Crystal & Functional & Remark & Result \\
\hline
monolayer phosphorene on Fe(110) & r²SCAN+rVV10 with HSE06 band edges & the sheet didn't stay whole; this method failed a lab check: a barrier's change between two contacts, against spectra & barrier height ΦBn 0.626 eV; barrier height ΦBp 0.892 eV \\
AuGa/Ga2AsSb(110) & r²SCAN with HSE06 band edges & this method failed its lab check & barrier height ΦBn 0.25 eV; barrier height ΦBp 0.16 eV \\
MnSe(100) [Fm-3m] contacted by ZrC(100) [Fm-3m] & r²SCAN+rVV10 with HSE06 band edges & this method failed a lab check: a barrier's change between two metals on one substrate & barrier height ΦBn 1.76 eV; barrier height ΦBp 0.43 eV \\
RuSb/Si(110) & r²SCAN with HSE06 band edges & this method failed its lab check & barrier height ΦBn 0.46 eV; barrier height ΦBp 0.66 eV \\
BaSrTi2O6(110) [I4mm] [perovskite (100)] contacted by Co2FeAl(100) [Fm-3m] & r²SCAN+rVV10 with HSE06 band edges & this method failed a lab check: a barrier's change between two metals on one substrate & barrier height ΦBn 0.59 eV; barrier height ΦBp 2.71 eV \\
InNbO4(110) [P2/c] contacted by SrMg(110) [Pm-3m] & r²SCAN+rVV10 with HSE06 band edges & this method failed a lab check: a barrier's change between two metals on one substrate & barrier height ΦBn 0.34 eV; barrier height ΦBp 4.53 eV \\
SiC2N4(110) [Pn-3m] contacted by NiSi2(110) [Fm-3m] & r²SCAN+rVV10 with HSE06 band edges & this method failed a lab check: a barrier's change between two metals on one substrate & barrier height ΦBn 2.76 eV; barrier height ΦBp 2.80 eV \\
ZrSi on Si(111), with segregated Se & r²SCAN with HSE06 band edges & this method failed its lab check & barrier height ΦBn 0.36 eV; barrier height ΦBp 0.76 eV \\
HfS2(0001) [P-3m1] contacted by Hf5Si3(10-11) [P63/mcm] & r²SCAN+rVV10 with HSE06 band edges & this method failed a lab check: a barrier's change between two metals on one substrate & barrier height ΦBn 0.24 eV; barrier height ΦBp 1.61 eV \\
La(111) bonded to SiC(110) (zinc blende structure) & r²SCAN+rVV10 with HSE06 band edges & - & barrier height ΦBn 0.71 eV \\
NiSi/c-BN(110) & r²SCAN with HSE06 band edges & this method failed its lab check & barrier height ΦBn 2.92 eV; barrier height ΦBp 2.87 eV \\
MoS2 monolayer covered by HfO2 & r²SCAN with hybrid band edges & a learned potential made the glass; this method failed its lab check & CBO (insulator − the semiconductor) 2.431 eV; VBO (semiconductor − the insulator) 1.713 eV \\
amorphous Si0.6Y0.4O1.8 on monolayer MoSe2 & r²SCAN with hybrid band edges & a learned potential made the glass; this method failed its lab check & CBO (insulator − the semiconductor) 2.46 eV; VBO (semiconductor − the insulator) 3.351 eV \\
Cu3Au(111) bonded to GeO2(110) (rutile structure) & r²SCAN+rVV10 with HSE06 band edges & - & barrier height ΦBn 0.48 eV \\
Si covered by BN0.14O1.29 & r²SCAN with hybrid band edges & a learned potential made the glass; this method failed its lab check & CBO (insulator − the semiconductor) 3.547 eV; VBO (semiconductor − the insulator) 4.659 eV \\
TaV2/6H-SiC(000-1) & r²SCAN with HSE06 band edges & this method failed its lab check & barrier height ΦBn 1.55 eV; barrier height ΦBp 1.35 eV \\
Y3Si5/Si(111), with segregated Mg & r²SCAN with HSE06 band edges & this method failed its lab check & barrier height ΦBn 0.35 eV; barrier height ΦBp 0.77 eV \\
Fd-3m HfMo2(111) on Pnma BaSi2O5(100) & r²SCAN+rVV10 with HSE06 band edges & this method failed a lab check: a barrier's change between two metals on one substrate & barrier height ΦBn 1.13 eV; barrier height ΦBp 5.55 eV \\
AuGa2/InAlP2(110) & r²SCAN with HSE06 band edges & this method failed a lab check: a barrier's change between two contacts on one III–V crystal; this method failed a lab check: a barrier's change between two nitrides or other such compounds on Si or Ge & barrier height ΦBn 1.20 eV; barrier height ΦBp 1.03 eV \\
ZnSe(110) [F-43m] contacted by NbN(10-10) [P-6m2] & r²SCAN+rVV10 with HSE06 band edges & this method failed a lab check: a barrier's change between two metals on one substrate & barrier height ΦBn 1.92 eV; barrier height ΦBp 0.43 eV \\
monolayer antimonene on HfTe2 & r²SCAN+rVV10 with HSE06 band edges & this method failed a lab check: a barrier's change between two contacts, against spectra & barrier height ΦBn 1.401 eV; barrier height ΦBp 0.068 eV \\
LuSi on Si(111), with segregated Ge & r²SCAN with HSE06 band edges & this method failed its lab check & barrier height ΦBn 0.41 eV; barrier height ΦBp 0.70 eV \\
I4/m Nb5Te4(100) on Fm-3m ZrO2(110) & r²SCAN+rVV10 with HSE06 band edges & this method failed a lab check: a barrier's change between two metals on one substrate & barrier height ΦBn 0.47 eV; barrier height ΦBp 4.53 eV \\
Ti2N/6H-SiC(000-1) & r²SCAN with HSE06 band edges & this method failed its lab check & barrier height ΦBn 1.23 eV; barrier height ΦBp 1.68 eV \\